First-principles data

We ran r²SCAN on W2Ga3Al4 in C2/m and found that its spectral reflectance R(λ) at 450 nm is 51 %, its spectral reflectance R(λ) at 550 nm is 49 %, its spectral reflectance R(λ) at 633 nm is 48 % and its spectral reflectance R(λ) at 650 nm is 48 %.